ZrNi2Al3 (P6/mmm) by r2SCAN meta-GGA → average partial charge on zirconium by Bader partitioning 1.58 e, average partial charge on nickel by Bader partitioning -2.93 e, average partial charge on aluminum by Bader partitioning 1.43 e
GaY6Se2S3 (C2/m, no. 12) by r2SCAN meta-GGA → ρλ product along the least favorable axis 22.3 ×10⁻¹⁶ Ω m²
ULa2Cs2S6 (C2/m, no. 12) by r2SCAN+rVV10 → average partial charge on cesium by Bader partitioning 0.82 e, average partial charge on lanthanum by Bader partitioning 1.92 e, average partial charge on uranium by Bader partitioning 2.14 e, average partial charge on sulfur by Bader partitioning -1.27 e
InTl3Li6 (P2_1/m, no. 11) by r2SCAN meta-GGA → volume 19 Å³ per atom
MoTlCsCl6 (P312, no. 149) by r2SCAN+U+rVV10 shifted to the HSE06 gap → refractive index perpendicular to the c axis at 589 nm 1.90, refractive index nc at 589 nm 1.91
RbTlGa2F8 (I-4) by r2SCAN meta-GGA → EFG tensor eigenvalue Vzz for Rb -0.147 ×10²¹ V/m², electric field gradient asymmetry η at the rubidium nucleus 0.00, magnitude of the Rb quadrupole coupling constant 0.475 MHz, highest pure quadrupole resonance frequency of rubidium 0.237 MHz, EFG tensor eigenvalue Vzz for Tl -0.22 ×10²¹ V/m², electric field gradient asymmetry η at the thallium nucleus 0.00
Ga2RhSr (R-3m, no. 166) by r2SCAN meta-GGA → real part of the dielectric function at 633 nm -3.7, ε2 at 633 nm 8.1
NpGaLiCl6 (P4_2nm, no. 102) by r2SCAN+U → magnitude of the Ga quadrupole coupling constant 1.61 MHz, highest pure quadrupole resonance frequency of gallium 0.817 MHz